First-principles data

We ran HSEsol on CaZn2O3 (space group Immm) and found that its lowest optical-branch frequency at the BZ center (negative for an imaginary mode) is -116.4 cm^-1.
We ran HSE06+D3(BJ) on monoclinic C2H4N2S2 (space group P21/c, #14) (under 4 GPa) and found that its lowest optical-branch frequency at the BZ center (negative for an imaginary mode) is 88.39 cm^-1.
We ran SevenNet-l3i5 (machine-learned potential) on trigonal BaOsGeO6 (space group P312, #149) and found that its lowest optical-branch frequency at the BZ center (negative for an imaginary mode) is 84.00 cm^-1.
We ran PET-OMAD-S (machine-learned potential) on MgCd8 (space group I4/mmm) and found that its lowest optical-branch frequency at the BZ center (negative for an imaginary mode) is 50.60 cm^-1.
We ran MACE-MPA-0 (machine-learned potential) on tetragonal Ca2LiZn3Al4 (space group P-4m2, #115) and found that its lowest optical-branch frequency at the BZ center (negative for an imaginary mode) is 76.02 cm^-1.
We ran Stillinger-Weber (force field) on Si (space group C2/m) (+3.6% biaxial strain in the (010) plane, other dimensions held) and found that its lowest optical-branch frequency at the BZ center (negative for an imaginary mode) is 124.5 cm^-1.
When 2H-zinc sulfide ((11-20) biaxial strain, ε = +1.5%) is calculated with DFT (PBEsol), the lowest optical-branch frequency at the BZ center (negative for an imaginary mode) is 70.63 cm^-1.
When Pd7Cu (space group I4/mmm) is calculated with r2SCAN meta-GGA, the lowest optical-branch frequency at the BZ center (negative for an imaginary mode) is 97.87 cm^-1.
We ran rVV10 on C2H10N2OSe3W (space group P21/c) and found that its lowest optical-branch frequency at the BZ center (negative for an imaginary mode) is 30.62 cm^-1.
When orthorhombic Pd3Ag2Sn (space group Cmmm, #65) is calculated with PET-OMat-S (machine-learned potential), the lowest optical-branch frequency at the BZ center (negative for an imaginary mode) is 82.00 cm^-1.
We ran r2SCAN meta-GGA on Na2FeC5N6H4O3 (space group Pnnm) (-2% biaxial strain in the (001) plane) and found that its lowest optical-branch frequency at the BZ center (negative for an imaginary mode) is 17.59 cm^-1.
When orthorhombic NiAg4 (space group Immm, #71) is calculated with EAM (force field), the lowest optical-branch frequency at the BZ center (negative for an imaginary mode) is 59.20 cm^-1.
We ran MACE-MPA-0 (machine-learned potential) on cubic NbMnNiAl (space group F-43m, #216) and found that its lowest optical-branch frequency at the BZ center (negative for an imaginary mode) is 158.6 cm^-1.
When rhombohedral BaSr2CaSn2Ti2O12 (space group R3m, #160) is calculated with rigid-ion Morse (force field), the lowest optical-branch frequency at the BZ center (negative for an imaginary mode) is -116.4 cm^-1.
When trigonal AuSnSb (space group P3m1, #156) is calculated with DFT (PBEsol), the lowest optical-branch frequency at the BZ center (negative for an imaginary mode) is 93.63 cm^-1.
We ran PET-OMat-S (machine-learned potential) on monoclinic SnMnS3 (space group P21/m, #11) and found that its lowest optical-branch frequency at the BZ center (negative for an imaginary mode) is 52.19 cm^-1.
We ran HISS on orthorhombic Ba3BiAs4 (space group Immm, #71) and found that its lowest optical-branch frequency at the BZ center (negative for an imaginary mode) is 22.98 cm^-1.
When tetragonal Sc2NiGa (space group P4/mmm, #123) is calculated with DFT (PBEsol), the lowest optical-branch frequency at the BZ center (negative for an imaginary mode) is 104.9 cm^-1.
We ran DFT (PBEsol) on cubic PZT 50/50 (space group Fm-3m, #225) and found that its lowest optical-branch frequency at the BZ center (negative for an imaginary mode) is -140.4 cm^-1.
When tetragonal LaRhPtSi2 (space group P4/nmm, #129) is calculated with DFT (PBEsol), the lowest optical-branch frequency at the BZ center (negative for an imaginary mode) is 86.33 cm^-1.
When SrAgTeCl (space group P4/nmm) is calculated with DFT (PBEsol), the lowest optical-branch frequency at the BZ center (negative for an imaginary mode) is 21.57 cm^-1, the one-third of the trace of the high-frequency dielectric tensor is 7.173 and the mean long-wavelength refractive index is 2.678.
We ran DFT (PBEsol) on tetragonal ScRhGeAl4 (space group P4/mmm, #123) and found that its lowest optical-branch frequency at the BZ center (negative for an imaginary mode) is 128.7 cm^-1.
We ran r2SCAN meta-GGA on cubic UV2 (space group Fd-3m, #227) and found that its lowest optical-branch frequency at the BZ center (negative for an imaginary mode) is 97.72 cm^-1.
When cubic RhCoInAl (space group F-43m, #216) is calculated with vdW-DF3-opt1, the lowest optical-branch frequency at the BZ center (negative for an imaginary mode) is 166.2 cm^-1.